Crystal & Case & Functional & Remark & Average titanium Born charge along a [e] & ⟨Z*_bb⟩ of Ti [e] & Average Born effective charge of Ti along the c axis [e] & Average oxygen Born charge along a [e] & ⟨Z*_bb⟩ of O [e] & Average Born effective charge of O along the c axis [e] \\
\hline
Ruddlesden-Popper Sr5Ti4O13 with 1 Ba for Sr in 2 formula units & stress-free, space group Amm2, the ideal Ruddlesden-Popper cell's axes a ≤ b & PBEsol on r²SCAN+rVV10 geometries & not checked against measurements; its symmetry isn't settled & 7.18 & 7.18 & 6.40 & -3.17 & -3.17 & -3.00 \\